r2SCAN run on RbYbO₂ [No. 166] finished: DOS within ~0.4 eV of EF = 2.184 states/eV per atom
r2SCAN run on Sc₈C₃O [No. 166], titanium-on-scandium substitution (next to 3 C), 1 out of 16 finished: DOS within ~0.4 eV of EF = 0.606 states/eV per atom